{"compound": "Na4Cd3(CO3)4(OH)2", "space_group": "P21/c", "method": "r2SCAN+rVV10", "electrons per atom (filled shells, O 2p)": 4.9, "band centre from the valence band top (filled shells, O 2p) [eV]": -3.24}
{"compound": "orthorhombic Zn9Ni2Sr3", "space_group": "#71", "method": "r2SCAN meta-GGA", "electrons per atom (filled shells, Ni 3d)": 9.1, "band centre from the Fermi level (filled shells, Ni 3d) [eV]": -1.53, "electrons per atom (filled shells, Zn 3d)": 10, "band centre from the Fermi level (filled shells, Zn 3d) [eV]": -7.41}
{"compound": "CuAl2Se4", "space_group": "I-42m", "method": "r2SCAN meta-GGA", "formation energy [eV per atom]": -0.8}
{"compound": "rhombohedral Au2CuMg4", "space_group": "#166", "method": "r2SCAN meta-GGA", "colour CIELAB (L*)": 85, "colour CIELAB (a*)": 6, "colour CIELAB (b*)": -2, "colour CIELAB (C*)": 6}
{"compound": "rhombohedral Ga2Ir3Ti2", "space_group": "#166", "method": "r2SCAN meta-GGA", "electrons per atom (filled shells, Ga 4p)": 2.3, "band centre from the Fermi level (filled shells, Ga 4p) [eV]": -3.94}
{"compound": "tetragonal Au2Cu9Pt", "space_group": "#123", "method": "r2SCAN meta-GGA", "reflectance (450 nm) [%]": 57, "reflectance (550 nm) [%]": 65, "reflectance (633 nm) [%]": 70, "reflectance (650 nm) [%]": 70}
{"compound": "KTl(SH)2", "space_group": "I4/m", "method": "r2SCAN meta-GGA", "computed least direct gap [eV]": 2.38, "computed band gap with spin-orbit coupling [eV]": 2.10}
{"compound": "Ca2ZnP2", "space_group": "Cmc21", "method": "r2SCAN meta-GGA", "shear modulus [GPa]": 38.1, "Young's modulus [GPa]": 93.9, "Poisson ratio": 0.23, "density [g/cm³]": 3.14, "hydrostatic bulk modulus [GPa]": 57.3, "universal anisotropy index": 0.44}
{"compound": "tetragonal GaNb5Ge2", "space_group": "#140", "method": "r2SCAN meta-GGA", "interband ε2 (0.5 eV)": 66, "interband ε2 (0.75 eV)": 46, "interband ε2 (1 eV)": 37, "interband ε2 (1.25 eV)": 32, "interband ε2 (1.5 eV)": 28, "interband ε2 (2 eV)": 23}
{"compound": "triclinic C18H18N2O6", "space_group": "#2", "method": "r2SCAN+rVV10", "mean Bader basin volume (C) [Å³]": 9.1, "mean Bader basin volume (H) [Å³]": 5.2, "mean Bader basin volume (O) [Å³]": 17.8, "mean Bader basin volume (N) [Å³]": 14.6}
{"compound": "orthorhombic ZnMg2Si", "space_group": "#38", "method": "r2SCAN meta-GGA", "absorption of a small sphere in water (400 to 700 nm) [μm²/μm³]": 10, "absorption of a small sphere in water (700 to 1350 nm) [μm²/μm³]": 8.3}
{"compound": "monoclinic Ti5Mg", "space_group": "#8", "method": "r2SCAN meta-GGA", "mean Bader charge (Mg) [e]": 1.39, "mean Bader charge (Ti) [e]": -0.28}
{"compound": "C9H10ClNO", "space_group": "P-1", "method": "r2SCAN+rVV10", "electron mass (at 24° from the normal to the ac plane) [m_e]": 3.1, "electron mass (at 13° from [01−1]) [m_e]": 6.1, "electron mass (at 7° from the normal to the bc plane) [m_e]": 12}
{"compound": "monoclinic Pt2MgCa8", "space_group": "#12", "method": "r2SCAN meta-GGA", "volume [Å³ per atom]": 32}
{"compound": "trigonal OsYBaO6", "space_group": "#149", "method": "r2SCAN meta-GGA", "sizes of spin moments (with spin-orbit coupling, Os) [μB]": 0.38, "net spin moment (with spin-orbit coupling) [μB per formula unit]": 0.92}
{"compound": "BaMg2IrGa", "space_group": "P4/mmm", "method": "r2SCAN meta-GGA", "shear modulus [GPa]": 32.0, "Young's modulus [GPa]": 81.8, "Poisson ratio": 0.28, "density [g/cm³]": 5.91, "hydrostatic bulk modulus [GPa]": 60.8, "universal anisotropy index": 4.1}